Relaxed structures from a DFT study of a vacancy of O next to a vacancy of Zr in HfZrO4 (Pc)

They can include metastable forms and reference structures, such as a clean host or a free molecule. Learned potentials proposed many of the starting structures, and made any amorphous part.

A periodic cell (Hf24O95Zr23, charge -2), relaxed in HSE06:
142
Lattice="-5.2731 -10.1022 5.0861 -5.25 5.0511 -10.1482 5.2808 -5.0511 -10.1641" pbc="T T T"
O -1.372 -4.846 -16.484
O -1.447 0.299 -16.377
O -0.708 -2.195 -15.538
Hf -2.445 -6.231 -15.209
Hf 0.203 -3.854 -15.169
Hf -2.366 -1.156 -15.227
O -3.807 -0.172 -13.951
O -3.802 -5.217 -13.95
O -1.185 -4.869 -13.928
O -1.177 0.212 -13.891
O -4.562 -7.891 -13.415
O -1.899 -7.248 -13.435
O -4.554 -2.881 -13.419
O 0.714 -2.925 -13.309
O -1.988 -2.113 -13.243
Zr -2.81 -8.964 -12.67
Zr -5.405 -6.238 -12.651
Zr -0.146 -6.238 -12.662
Zr -2.771 -3.855 -12.653
Zr 2.512 -3.878 -12.66
Zr -0.161 -1.207 -12.68
Zr -2.759 1.184 -12.678
O 3.895 -4.919 -11.465
O -3.879 -10.223 -11.354
O -1.325 -9.903 -11.423
O -4.044 -5.181 -11.397
O 1.231 -5.227 -11.407
O -1.405 -4.863 -11.393
O -4.042 -0.221 -11.412
O -1.418 0.201 -11.356
O -3.381 -7.829 -10.903
O -0.718 -7.23 -10.85
O -5.976 -2.181 -10.893
O -5.958 -7.211 -10.832
O 1.934 -2.864 -10.845
O -3.334 -2.838 -10.818
O -0.714 -2.166 -10.791
O -3.399 2.2 -10.84
Hf -5.143 1.106 -10.295
Hf -2.478 -11.232 -10.189
Hf -5.08 -9.005 -10.211
Hf 0.204 -8.921 -10.15
Hf -2.464 -6.225 -10.134
Hf 2.884 -6.229 -10.075
Hf 0.203 -3.892 -10.143
Hf -5.082 -3.847 -10.132
Hf -2.428 -1.158 -10.1
O 3.884 -4.687 -8.998
O -3.848 -10.311 -8.852
O -1.21 -9.932 -8.894
O 1.38 -5.298 -8.873
O -3.831 -5.196 -8.867
O -6.438 -4.857 -8.861
O -1.212 -4.836 -8.865
O -6.388 0.161 -8.902
O -3.818 0.187 -8.852
O -1.128 0.159 -8.837
O 3.349 -7.368 -8.477
O -4.523 -2.774 -8.365
O -1.928 -12.297 -8.349
O -4.552 -7.921 -8.348
O 0.665 -7.943 -8.326
O -7.208 -7.209 -8.305
O -1.945 -7.22 -8.329
O 0.719 -2.896 -8.345
O -7.175 -2.174 -8.343
O -1.954 -2.121 -8.284
Zr -0.169 -11.291 -7.59
Zr -2.807 -8.927 -7.61
Zr 2.498 -8.863 -7.612
Zr -5.411 -6.256 -7.609
Zr -0.152 -6.228 -7.611
Zr -2.777 -3.861 -7.598
Zr 2.548 -3.929 -7.615
Zr -8.053 -3.849 -7.582
Zr -0.086 -1.235 -7.594
Zr -5.411 -1.149 -7.561
Zr -2.604 1.167 -7.464
O -9.304 -5.236 -6.362
O -4.056 -10.288 -6.322
O 1.209 -10.29 -6.328
O -1.42 -9.92 -6.333
O -4.048 -5.232 -6.337
O 1.217 -5.219 -6.348
O -1.418 -4.87 -6.338
O -6.67 -4.845 -6.325
O -3.981 -0.207 -6.336
O -1.343 0.139 -6.298
O -0.721 -12.309 -5.798
O -3.354 -7.908 -5.796
O 1.914 -7.883 -5.818
O -5.984 -7.25 -5.798
O -0.717 -7.239 -5.778
O -3.352 -2.878 -5.783
O -8.621 -2.823 -5.831
O 1.883 -2.808 -5.779
O -5.974 -2.183 -5.802
O -0.721 -2.217 -5.798
O -3.364 2.177 -5.81
Hf -5.084 -8.931 -5.066
Hf 0.196 -8.929 -5.085
Hf -7.738 -6.205 -5.08
Hf -2.45 -6.225 -5.078
Hf -5.097 -3.884 -5.065
Hf 0.209 -3.881 -5.071
Hf -2.452 -1.207 -5.051
Hf 0.163 -14.033 -5.004
Hf -2.431 -11.297 -5.042
O -8.977 -5.089 -3.913
O -3.809 -10.27 -3.802
O -1.18 -9.908 -3.803
O -3.814 -5.221 -3.809
O -6.408 -4.927 -3.803
O -1.189 -4.886 -3.819
O -3.809 -0.197 -3.782
O -1.183 0.17 -3.821
O -4.577 -7.917 -3.266
O -7.314 -7.242 -3.268
O -1.94 -7.231 -3.269
O -4.566 -2.867 -3.274
O -1.919 -2.2 -3.286
O -1.955 -12.213 -3.191
O 0.703 -2.894 -3.239
Zr -0.153 -6.26 -2.58
Zr -2.777 -8.927 -2.534
Zr -5.408 -6.228 -2.523
Zr -2.812 -3.845 -2.533
Zr -0.145 -1.173 -2.544
O -4.033 -10.268 -1.259
O -4.03 -5.262 -1.26
O -1.413 -4.873 -1.284
O -1.418 -9.886 -1.246
O -6.047 -7.306 -0.792
O -3.385 -2.853 -0.762
O -0.718 -2.222 -0.759
O -3.36 -7.895 -0.724
Hf -2.44 -11.284 0.006
Hf -5.07 -8.92 0.021
Hf -2.459 -6.234 0.019
O -3.828 -10.266 1.264
O -3.819 -5.213 1.266
O -4.563 -7.893 1.783

A periodic cell (Hf24O95Zr23), relaxed in HSE06:
142
Lattice="-5.2731 -10.1022 5.0861 -5.25 5.0511 -10.1482 5.2808 -5.0511 -10.1641" pbc="T T T"
O -1.303 -4.771 -16.444
O -1.448 0.236 -16.419
Hf -2.57 -0.984 -15.297
Hf -2.422 -6.257 -15.213
Hf 0.293 -4.027 -15.081
O -0.936 -2.243 -14.832
O -3.799 -5.248 -13.943
O -1.176 -4.919 -13.881
O -3.817 -0.156 -13.927
O -1.217 0.205 -13.898
O -1.781 -2.277 -13.658
O -4.445 -2.842 -13.454
O -4.572 -7.902 -13.411
O -1.905 -7.275 -13.434
O 0.765 -2.955 -13.252
Zr -2.826 -8.977 -12.663
Zr -5.423 -6.258 -12.658
Zr -0.072 -1.159 -12.687
Zr -0.143 -6.302 -12.603
Zr -2.8 -3.993 -12.638
Zr 2.543 -3.86 -12.616
Zr -2.752 1.23 -12.648
O -1.341 -9.922 -11.421
O -4.044 -5.196 -11.407
O 1.227 -5.226 -11.393
O -1.425 -4.904 -11.371
O 3.903 -4.932 -11.444
O -4.044 -0.218 -11.395
O -1.41 0.163 -11.384
O -3.911 -10.23 -11.332
O -3.393 -7.839 -10.893
O -3.333 -2.817 -10.939
O -5.99 -2.198 -10.9
O -0.758 -2.204 -10.91
O -0.732 -7.259 -10.831
O -5.978 -7.231 -10.848
O 1.942 -2.853 -10.82
O -3.397 2.199 -10.836
Hf -5.15 1.109 -10.281
Hf -2.482 -11.234 -10.188
Hf -5.094 -8.991 -10.203
Hf 0.195 -3.885 -10.155
Hf 0.209 -8.943 -10.142
Hf -2.472 -6.251 -10.106
Hf 2.889 -6.236 -10.053
Hf -5.084 -3.846 -10.136
Hf -2.436 -1.161 -10.107
O 3.872 -4.666 -8.996
O -1.219 -9.934 -8.895
O 1.382 -5.293 -8.858
O -3.83 -5.182 -8.875
O -6.433 -4.846 -8.868
O -1.205 -4.842 -8.863
O -6.401 0.157 -8.892
O -1.139 0.163 -8.857
O -3.85 -10.315 -8.84
O -3.829 0.204 -8.817
O 3.39 -7.363 -8.454
O -1.916 -12.298 -8.361
O -4.549 -7.922 -8.352
O 0.719 -2.874 -8.372
O -4.49 -2.736 -8.421
O 0.68 -7.941 -8.339
O -7.206 -7.193 -8.308
O -1.939 -7.216 -8.312
O -7.161 -2.169 -8.329
O -1.928 -2.142 -8.332
Zr -0.156 -11.288 -7.585
Zr -2.791 -8.918 -7.601
Zr 2.509 -8.865 -7.623
Zr -5.409 -6.247 -7.611
Zr -0.156 -6.233 -7.621
Zr -8.053 -3.852 -7.587
Zr -2.765 -3.863 -7.6
Zr 2.533 -3.893 -7.649
Zr -0.086 -1.208 -7.622
Zr -5.4 -1.144 -7.574
Zr -2.616 1.196 -7.444
O -9.296 -5.235 -6.361
O -4.04 -10.285 -6.321
O 1.247 -10.266 -6.318
O -1.398 -9.91 -6.336
O -4.048 -5.238 -6.341
O 1.172 -5.165 -6.346
O -1.427 -4.867 -6.329
O -6.663 -4.839 -6.328
O -3.95 -0.241 -6.301
O -1.353 0.142 -6.305
O 1.948 -7.811 -5.873
O -0.72 -12.312 -5.81
O -3.346 -7.91 -5.797
O -5.998 -7.263 -5.817
O -0.698 -7.234 -5.78
O -3.351 -2.886 -5.798
O -8.621 -2.82 -5.831
O 1.887 -2.823 -5.765
O -5.963 -2.168 -5.806
O -0.725 -2.207 -5.83
O -3.552 2.227 -5.832
Hf -5.084 -8.913 -5.061
Hf 0.217 -8.911 -5.089
Hf -7.74 -6.194 -5.081
Hf -2.447 -6.225 -5.074
Hf -5.092 -3.893 -5.067
Hf -2.428 -1.233 -5.058
Hf 0.166 -14.036 -5.001
Hf -2.414 -11.279 -5.045
Hf 0.162 -3.832 -5.05
O -8.987 -5.099 -3.906
O -3.805 -10.261 -3.808
O -1.154 -9.894 -3.809
O -3.809 -5.227 -3.807
O -6.407 -4.937 -3.807
O -1.183 -4.898 -3.803
O -3.805 -0.217 -3.771
O -1.188 0.164 -3.814
O -4.577 -7.913 -3.275
O -7.321 -7.243 -3.275
O -1.912 -7.25 -3.273
O -4.56 -2.88 -3.275
O -1.903 -2.226 -3.305
O -1.962 -12.192 -3.197
O 0.706 -2.882 -3.236
Zr -0.164 -6.275 -2.557
Zr -2.778 -8.927 -2.53
Zr -5.42 -6.232 -2.525
Zr -2.808 -3.857 -2.523
Zr -0.147 -1.168 -2.531
O -4.038 -10.274 -1.261
O -4.042 -5.274 -1.254
O -1.418 -4.886 -1.27
O -1.417 -9.892 -1.249
O -6.131 -7.354 -0.82
O -3.393 -2.849 -0.764
O -0.725 -2.231 -0.76
O -3.383 -7.891 -0.732
Hf -2.452 -11.279 0.003
Hf -5.078 -8.928 0.023
Hf -2.47 -6.244 0.028
O -3.832 -10.263 1.262
O -3.826 -5.222 1.273
O -4.558 -7.887 1.773

A periodic cell (Hf24O95Zr23, charge +1, net moment 1 μB), relaxed in HSE06:
142
Lattice="-5.2731 -10.1022 5.0861 -5.25 5.0511 -10.1482 5.2808 -5.0511 -10.1641" pbc="T T T"
O -1.303 -4.776 -16.427
O -1.437 0.112 -16.381
O -3.201 -2.795 -16.014
Hf -2.406 -6.281 -15.164
Hf -2.558 -1.045 -15.162
Hf 0.305 -4.074 -15.119
O -3.751 -5.184 -13.954
O -1.128 -4.945 -13.892
O -3.816 -0.127 -13.9
O -1.191 0.188 -13.896
O -1.778 -2.267 -13.643
O 0.748 -2.874 -13.464
O -4.467 -2.804 -13.473
O -4.54 -7.874 -13.439
O -1.884 -7.287 -13.426
Zr -2.821 -8.983 -12.656
Zr -2.725 -3.847 -12.678
Zr 2.517 -3.818 -12.689
Zr -0.136 -1.18 -12.674
Zr -0.151 -6.309 -12.608
Zr -5.394 -6.244 -12.648
Zr -2.759 1.254 -12.622
O 3.876 -4.869 -11.504
O -1.339 -9.916 -11.417
O -4.034 -5.18 -11.41
O 1.248 -5.21 -11.41
O -1.409 -4.882 -11.383
O -4.062 -0.181 -11.373
O -1.434 0.165 -11.377
O -3.916 -10.227 -11.345
O -3.384 -7.832 -10.903
O -5.988 -7.265 -10.882
O -3.345 -2.791 -10.932
O 1.905 -2.826 -10.913
O -6 -2.191 -10.886
O -0.761 -2.211 -10.903
O -0.713 -7.247 -10.828
O -3.423 2.231 -10.835
Hf -2.497 -11.228 -10.201
Hf -5.08 -8.992 -10.194
Hf 2.839 -6.11 -10.224
Hf -5.069 -3.855 -10.15
Hf -5.165 1.177 -10.248
Hf 0.212 -8.935 -10.14
Hf -2.469 -6.229 -10.124
Hf 0.185 -3.867 -10.141
Hf -2.468 -1.139 -10.095
O 3.889 -4.72 -9.019
O -1.213 -9.914 -8.891
O 1.428 -5.313 -8.855
O -3.813 -5.178 -8.874
O -6.427 -4.85 -8.875
O -1.184 -4.845 -8.861
O -6.484 0.194 -8.872
O -1.141 0.163 -8.865
O -3.852 -10.308 -8.847
O -3.849 0.172 -8.816
O -1.914 -12.283 -8.389
O -4.533 -7.905 -8.368
O 0.748 -2.888 -8.378
O -4.489 -2.74 -8.414
O 0.835 -7.916 -8.337
O 3.649 -7.292 -8.342
O -7.197 -7.201 -8.322
O -1.889 -7.232 -8.327
O -7.166 -2.158 -8.328
O -1.919 -2.148 -8.333
O -5.619 2.473 -8.258
Zr -0.187 -11.312 -7.602
Zr -2.796 -8.921 -7.602
Zr -5.404 -6.243 -7.612
Zr -0.143 -6.228 -7.612
Zr -8.053 -3.853 -7.593
Zr -2.757 -3.863 -7.595
Zr 2.571 -3.929 -7.606
Zr -5.409 -1.161 -7.592
Zr -0.079 -1.212 -7.635
Zr 2.424 -9.03 -7.549
Zr -2.624 1.197 -7.46
O -9.31 -5.217 -6.364
O -4.055 -10.271 -6.323
O 1.255 -10.257 -6.336
O -1.401 -9.92 -6.331
O -4.043 -5.239 -6.337
O 1.189 -5.202 -6.314
O -1.41 -4.877 -6.331
O -6.662 -4.834 -6.328
O -3.949 -0.258 -6.306
O -1.351 0.142 -6.327
O -3.558 2.225 -5.858
O -0.723 -12.312 -5.82
O -3.34 -7.899 -5.799
O -6.01 -7.272 -5.834
O -0.669 -7.246 -5.791
O -3.335 -2.896 -5.791
O -8.614 -2.809 -5.836
O 1.906 -2.843 -5.777
O -5.947 -2.166 -5.806
O -0.708 -2.211 -5.835
Hf -5.081 -8.913 -5.067
Hf 0.208 -8.912 -5.051
Hf -7.732 -6.18 -5.075
Hf -2.438 -6.228 -5.068
Hf -5.08 -3.896 -5.065
Hf 0.179 -3.842 -5.056
Hf -2.407 -1.241 -5.076
Hf 0.18 -14.018 -5.001
Hf -2.422 -11.29 -5.047
O -8.98 -5.086 -3.908
O -3.798 -10.266 -3.807
O -1.142 -9.907 -3.805
O -3.795 -5.225 -3.802
O -6.395 -4.938 -3.804
O -1.178 -4.884 -3.794
O -3.798 -0.205 -3.792
O -1.19 0.174 -3.842
O -4.571 -7.913 -3.279
O -7.309 -7.242 -3.282
O -1.905 -7.247 -3.273
O -4.547 -2.879 -3.262
O -1.908 -2.203 -3.301
O -1.939 -12.236 -3.222
O 0.706 -2.86 -3.244
Zr -0.139 -1.152 -2.558
Zr -2.776 -8.925 -2.533
Zr -5.412 -6.236 -2.521
Zr -0.164 -6.249 -2.527
Zr -2.791 -3.851 -2.526
O -4.032 -10.281 -1.266
O -1.413 -9.898 -1.252
O -1.42 -4.863 -1.251
O -4.04 -5.246 -1.246
O -6.13 -7.347 -0.82
O -0.779 -2.18 -0.773
O -3.389 -7.884 -0.747
O -3.365 -2.833 -0.721
Hf -2.447 -11.283 -0.004
Hf -5.076 -8.928 0.005
Hf -2.471 -6.244 0.013
O -3.827 -10.266 1.253
O -3.873 -5.27 1.285
O -4.566 -7.904 1.773

A periodic cell (Hf24O95Zr23, charge +2), relaxed in HSE06:
142
Lattice="-5.2731 -10.1022 5.0861 -5.25 5.0511 -10.1482 5.2808 -5.0511 -10.1641" pbc="T T T"
O -0.553 -2.098 -17.556
O -1.364 -4.864 -16.471
O -1.391 0.347 -16.342
O -0.756 -2.224 -16.153
Hf -2.46 -1.093 -15.267
Hf -2.427 -6.231 -15.231
Hf 0.237 -3.938 -15.229
Hf -5.069 -8.964 -15.1
O -3.777 -5.199 -13.963
O -1.131 -4.893 -13.952
O -3.797 -0.168 -13.954
O -1.208 0.154 -13.858
O -1.839 -2.259 -13.59
O -1.861 -7.238 -13.495
O 0.791 -2.827 -13.531
O -4.525 -7.844 -13.422
O -4.53 -2.867 -13.413
Zr -2.727 -8.839 -12.732
Zr -5.415 -6.182 -12.702
Zr -0.124 -6.241 -12.68
Zr -2.742 -3.86 -12.69
Zr 2.5 -3.907 -12.664
Zr -0.168 -1.234 -12.692
Zr -2.77 1.204 -12.647
O -1.669 -10.107 -11.453
O 3.86 -4.922 -11.459
O -4.013 -5.243 -11.413
O 1.24 -5.242 -11.403
O -1.405 -4.932 -11.414
O -4.044 -0.221 -11.423
O -1.428 0.163 -11.361
O -0.81 -7.365 -10.972
O -3.463 -8.052 -10.903
O -5.963 -7.097 -10.853
O 1.89 -2.851 -10.918
O -3.336 -2.843 -10.907
O -5.971 -2.154 -10.854
O -0.765 -2.236 -10.934
O -3.415 2.21 -10.841
Hf -5.146 1.092 -10.29
Hf -2.489 -6.28 -10.168
Hf -5.073 -3.863 -10.166
Hf 0.213 -8.891 -10.092
Hf 2.865 -6.144 -10.115
Hf 0.179 -3.895 -10.141
Hf -2.455 -1.171 -10.111
Hf -2.389 -11.421 -10.048
Hf -5.262 -8.768 -10.013
O -3.866 -10.251 -9.163
O 3.89 -4.687 -8.985
O -1.156 -9.984 -8.888
O 1.388 -5.284 -8.87
O -3.838 -5.23 -8.885
O -1.231 -4.902 -8.909
O -6.462 -4.829 -8.865
O -3.837 0.125 -8.861
O -1.138 0.143 -8.858
O -6.435 0.282 -8.855
O 0.801 -7.899 -8.353
O -7.144 -7.281 -8.414
O -1.881 -7.295 -8.406
O 0.718 -2.894 -8.383
O -4.503 -2.781 -8.406
O -1.866 -12.333 -8.303
O -4.547 -7.9 -8.282
O -1.917 -2.17 -8.344
O -7.17 -2.136 -8.337
O 3.405 -7.151 -8.023
Zr -2.779 -8.954 -7.655
Zr -0.119 -11.326 -7.553
Zr 2.444 -8.996 -7.553
Zr -5.444 -6.196 -7.585
Zr -0.155 -6.213 -7.606
Zr -2.778 -3.878 -7.62
Zr 2.551 -3.891 -7.613
Zr -8.05 -3.84 -7.572
Zr -5.409 -1.171 -7.599
Zr -0.094 -1.232 -7.614
Zr -2.601 1.14 -7.509
O -4.046 -10.289 -6.443
O -1.411 -9.932 -6.358
O -1.406 -4.875 -6.36
O 1.238 -10.267 -6.326
O -9.313 -5.222 -6.299
O -4.045 -5.231 -6.338
O 1.235 -5.212 -6.34
O -6.678 -4.857 -6.317
O -3.991 -0.195 -6.324
O -1.363 0.124 -6.301
O -3.44 2.257 -5.921
O -0.711 -12.318 -5.773
O -3.338 -7.924 -5.821
O 1.899 -7.886 -5.803
O -6.025 -7.258 -5.826
O -0.717 -7.233 -5.812
O -3.337 -2.877 -5.809
O -8.621 -2.809 -5.832
O 1.889 -2.799 -5.792
O -5.961 -2.194 -5.836
O -0.714 -2.214 -5.799
Hf -2.435 -11.297 -5.073
Hf -5.082 -8.921 -5.108
Hf 0.186 -8.889 -5.068
Hf -2.461 -6.227 -5.078
Hf -5.074 -3.88 -5.066
Hf 0.2 -3.865 -5.057
Hf -7.752 -6.198 -5.041
Hf -2.426 -1.242 -5.038
O -3.828 -10.275 -3.856
O -1.195 -9.893 -3.832
O -3.813 -5.227 -3.795
O -8.972 -5.087 -3.783
O -6.397 -4.894 -3.79
O -1.192 -4.879 -3.817
O -3.815 -0.175 -3.803
O -1.177 0.159 -3.801
O -4.592 -7.907 -3.304
O -7.293 -7.276 -3.297
O -1.927 -7.235 -3.282
O -4.537 -2.847 -3.29
O -1.953 -12.207 -3.215
O 0.695 -2.893 -3.209
O -1.913 -2.197 -3.238
Zr -2.8 -8.915 -2.573
Zr -0.171 -6.261 -2.566
Zr -5.462 -6.254 -2.516
Zr -2.826 -3.857 -2.52
Zr -0.136 -1.179 -2.5
O -4.026 -10.27 -1.275
O -1.411 -9.831 -1.277
O -1.445 -4.876 -1.269
O -4.153 -5.198 -1.241
O -3.374 -7.878 -0.753
O -6.033 -7.372 -0.773
O -3.358 -2.834 -0.677
O -0.733 -2.193 -0.605
Hf -2.465 -11.234 -0.02
Hf -5.053 -8.966 0.03
Hf -2.477 -6.257 0.017
O -3.829 -10.296 1.3
O -3.827 -5.249 1.297
O -4.536 -7.912 1.777

A periodic cell (Hf24O95Zr23, charge +1, net moment 1 μB), relaxed in HSE06:
142
Lattice="-5.2731 -10.1022 5.0861 -5.25 5.0511 -10.1482 5.2808 -5.0511 -10.1641" pbc="T T T"
O -1.367 -4.836 -16.485
O -1.366 0.335 -16.368
O -0.713 -2.156 -15.532
Hf -2.425 -6.207 -15.233
Hf 0.197 -3.827 -15.207
Hf -2.375 -1.14 -15.225
Hf -5.074 -8.964 -15.105
O -3.809 -5.208 -13.969
O -1.18 -4.842 -13.943
O -3.82 -0.164 -13.947
O -1.223 0.213 -13.853
O -1.873 -7.209 -13.49
O -4.538 -7.857 -13.404
O -4.57 -2.882 -13.412
O 0.757 -2.887 -13.364
O -2.01 -2.125 -13.261
Zr -2.722 -8.825 -12.741
Zr -5.424 -6.185 -12.698
Zr -0.131 -6.207 -12.706
Zr -2.777 -3.866 -12.651
Zr 2.488 -3.897 -12.683
Zr -0.205 -1.232 -12.705
Zr -2.793 1.197 -12.653
O -1.649 -10.077 -11.453
O 3.877 -4.878 -11.484
O -4.021 -5.247 -11.404
O 1.242 -5.241 -11.412
O -1.4 -4.916 -11.401
O -4.061 -0.198 -11.407
O -1.43 0.192 -11.355
O -0.801 -7.347 -10.972
O -3.447 -8.053 -10.904
O 1.93 -2.879 -10.86
O -5.973 -2.165 -10.86
O -5.959 -7.104 -10.831
O -3.343 -2.863 -10.835
O -0.724 -2.19 -10.841
O -3.435 2.229 -10.83
Hf -5.172 1.149 -10.273
Hf -2.476 -6.278 -10.157
Hf 2.845 -6.121 -10.213
Hf -2.372 -11.398 -10.056
Hf 0.21 -8.885 -10.107
Hf -5.084 -3.862 -10.147
Hf 0.187 -3.873 -10.135
Hf -2.457 -1.16 -10.118
Hf -5.25 -8.794 -10.039
O -3.861 -10.256 -9.152
O 3.895 -4.738 -8.998
O -1.153 -9.966 -8.884
O 1.417 -5.311 -8.876
O -3.832 -5.235 -8.877
O -1.217 -4.901 -8.902
O -6.463 -4.837 -8.858
O -3.847 0.114 -8.867
O -6.468 0.193 -8.89
O -1.151 0.154 -8.857
O 0.83 -7.89 -8.359
O -1.873 -7.298 -8.403
O -7.173 -7.247 -8.366
O -4.53 -2.801 -8.369
O -1.885 -12.306 -8.295
O -4.553 -7.902 -8.292
O 3.677 -7.295 -8.341
O 0.712 -2.917 -8.35
O -7.182 -2.158 -8.329
O -1.941 -2.153 -8.322
O -5.598 2.448 -8.297
Zr -2.79 -8.955 -7.653
Zr -0.127 -11.326 -7.557
Zr -5.448 -6.205 -7.58
Zr -0.139 -6.204 -7.601
Zr -2.783 -3.873 -7.616
Zr 2.561 -3.913 -7.612
Zr -8.054 -3.84 -7.566
Zr -5.399 -1.158 -7.59
Zr -0.106 -1.235 -7.616
Zr 2.427 -9.009 -7.55
Zr -2.626 1.137 -7.513
O -4.054 -10.295 -6.441
O -1.411 -9.924 -6.355
O 1.251 -5.214 -6.353
O -1.404 -4.876 -6.361
O 1.244 -10.257 -6.338
O -9.322 -5.221 -6.302
O -4.046 -5.229 -6.333
O -6.679 -4.846 -6.311
O -3.987 -0.179 -6.345
O -1.356 0.145 -6.317
O -3.395 2.254 -5.876
O -0.696 -12.297 -5.761
O -3.341 -7.922 -5.823
O 1.919 -7.879 -5.842
O -6.019 -7.244 -5.802
O -0.712 -7.23 -5.808
O -3.344 -2.873 -5.807
O -8.619 -2.801 -5.818
O 1.907 -2.81 -5.787
O -5.963 -2.169 -5.813
O -0.715 -2.205 -5.803
Hf -2.44 -11.297 -5.07
Hf -5.09 -8.929 -5.107
Hf 0.177 -8.887 -5.062
Hf -2.463 -6.223 -5.077
Hf -5.077 -3.869 -5.067
Hf 0.213 -3.871 -5.071
Hf -2.45 -1.211 -5.064
Hf -7.756 -6.195 -5.04
O -3.834 -10.277 -3.854
O -1.209 -9.893 -3.831
O -3.816 -5.217 -3.795
O -8.974 -5.08 -3.783
O -6.402 -4.881 -3.788
O -1.198 -4.869 -3.823
O -3.827 -0.184 -3.798
O -1.196 0.179 -3.828
O -4.595 -7.907 -3.297
O -7.303 -7.26 -3.28
O -1.938 -7.227 -3.282
O -4.556 -2.842 -3.281
O -1.935 -2.181 -3.278
O -1.949 -12.219 -3.214
O 0.697 -2.875 -3.244
Zr -2.801 -8.912 -2.568
Zr -0.164 -6.24 -2.567
Zr -5.458 -6.246 -2.522
Zr -2.818 -3.84 -2.529
Zr -0.149 -1.17 -2.542
O -4.029 -10.279 -1.279
O -1.417 -9.844 -1.274
O -1.452 -4.876 -1.276
O -4.15 -5.197 -1.242
O -3.368 -7.89 -0.751
O -6.004 -7.336 -0.755
O -0.792 -2.2 -0.78
O -3.37 -2.834 -0.694
Hf -2.468 -11.242 -0.009
Hf -5.052 -8.959 0.017
Hf -2.467 -6.256 0.018
O -3.833 -10.277 1.287
O -3.839 -5.254 1.299
O -4.555 -7.914 1.786

A periodic cell (Hf24O95Zr23, charge +2), relaxed in HSE06:
142
Lattice="-5.2731 -10.1022 5.0861 -5.25 5.0511 -10.1482 5.2808 -5.0511 -10.1641" pbc="T T T"
O -0.885 -2.136 -17.75
O -1.307 -4.792 -16.42
O -1.455 0.115 -16.384
O -3.181 -2.787 -16.064
Hf -2.411 -6.305 -15.165
Hf -2.572 -1.051 -15.161
Hf 0.298 -4.096 -15.11
O -3.762 -5.196 -13.97
O -1.138 -4.962 -13.89
O -3.835 -0.129 -13.917
O -1.205 0.185 -13.906
O -1.79 -2.276 -13.652
O 0.739 -2.878 -13.475
O -4.472 -2.811 -13.497
O -4.561 -7.899 -13.445
O -1.897 -7.304 -13.435
Zr -2.834 -8.998 -12.666
Zr -5.402 -6.258 -12.652
Zr -2.735 -3.862 -12.686
Zr 2.503 -3.809 -12.71
Zr -0.149 -1.181 -12.687
Zr -0.172 -6.333 -12.616
Zr -2.761 1.248 -12.639
O 3.852 -4.873 -11.522
O -3.939 -10.24 -11.36
O -1.353 -9.929 -11.428
O -4.048 -5.188 -11.423
O 1.215 -5.199 -11.441
O -1.428 -4.893 -11.387
O -4.059 -0.206 -11.406
O -1.442 0.162 -11.385
O -3.397 -7.842 -10.918
O -6.001 -7.265 -10.889
O -3.358 -2.803 -10.941
O 1.89 -2.842 -10.922
O -6.009 -2.18 -10.881
O -0.778 -2.213 -10.916
O -3.438 2.223 -10.856
O -0.727 -7.257 -10.837
Hf 2.753 -6.078 -10.301
Hf -5.157 1.132 -10.298
Hf -2.512 -11.235 -10.218
Hf -5.088 -8.99 -10.201
Hf 0.202 -8.945 -10.152
Hf -5.08 -3.857 -10.159
Hf -2.485 -6.238 -10.13
Hf 0.153 -3.863 -10.148
Hf -2.472 -1.154 -10.11
O 3.872 -4.839 -9.01
O -3.864 -10.313 -8.86
O -1.223 -9.915 -8.899
O 1.402 -5.305 -8.887
O -3.83 -5.181 -8.885
O -1.203 -4.853 -8.868
O -6.45 -4.835 -8.883
O -1.155 0.154 -8.87
O -3.877 0.168 -8.834
O -6.502 0.36 -8.843
O -1.923 -12.287 -8.415
O -4.537 -7.906 -8.381
O 0.91 -7.893 -8.377
O 0.732 -2.896 -8.383
O -4.506 -2.739 -8.413
O -7.207 -7.203 -8.336
O -1.881 -7.249 -8.339
O -1.928 -2.157 -8.343
O -7.182 -2.096 -8.329
O -5.097 2.846 -8.106
Zr -0.211 -11.329 -7.617
Zr -2.807 -8.93 -7.612
Zr -5.418 -6.243 -7.627
Zr -0.153 -6.235 -7.626
Zr -2.77 -3.869 -7.602
Zr 2.551 -3.939 -7.618
Zr -8.067 -3.842 -7.599
Zr -0.091 -1.221 -7.637
Zr -5.415 -1.149 -7.598
Zr 2.392 -9.087 -7.535
Zr -2.618 1.179 -7.468
O -9.326 -5.215 -6.369
O -4.052 -5.25 -6.353
O -4.064 -10.283 -6.333
O 1.242 -10.272 -6.347
O -1.409 -9.938 -6.339
O 1.18 -5.21 -6.334
O -1.415 -4.891 -6.344
O -6.676 -4.841 -6.343
O -3.951 -0.27 -6.315
O -1.359 0.126 -6.326
O -3.581 2.213 -5.872
O -0.741 -12.339 -5.84
O -3.348 -7.914 -5.808
O -6.018 -7.279 -5.849
O -0.67 -7.263 -5.811
O -3.334 -2.915 -5.784
O -8.629 -2.822 -5.839
O 1.893 -2.848 -5.786
O -5.952 -2.175 -5.822
O -0.719 -2.22 -5.831
Hf -2.437 -11.305 -5.06
Hf -5.092 -8.922 -5.078
Hf 0.182 -8.93 -5.05
Hf -7.735 -6.19 -5.094
Hf -2.45 -6.239 -5.085
Hf -5.091 -3.91 -5.081
Hf 0.167 -3.855 -5.068
Hf -2.413 -1.257 -5.069
Hf 0.148 -14.044 -4.994
O -8.992 -5.102 -3.92
O -3.81 -10.284 -3.813
O -1.156 -9.927 -3.814
O -3.814 -5.248 -3.819
O -6.411 -4.949 -3.818
O -1.197 -4.893 -3.807
O -3.801 -0.216 -3.797
O -1.191 0.162 -3.844
O -1.939 -12.277 -3.252
O -4.582 -7.928 -3.287
O -7.32 -7.257 -3.298
O -1.91 -7.264 -3.289
O -4.56 -2.892 -3.283
O -1.916 -2.2 -3.263
O 0.679 -2.875 -3.227
Zr -0.18 -6.264 -2.55
Zr -2.814 -3.87 -2.551
Zr -0.141 -1.158 -2.552
Zr -2.791 -8.937 -2.546
Zr -5.429 -6.251 -2.537
O -4.041 -10.282 -1.27
O -1.425 -9.902 -1.265
O -4.053 -5.246 -1.261
O -1.429 -4.871 -1.266
O -3.4 -7.878 -0.756
O -6.15 -7.365 -0.838
O -3.383 -2.828 -0.756
O -0.798 -2.17 -0.618
Hf -2.461 -11.284 -0.012
Hf -5.089 -8.939 -0.001
Hf -2.495 -6.249 -0.007
O -3.843 -10.278 1.257
O -3.902 -5.287 1.27
O -4.57 -7.911 1.761
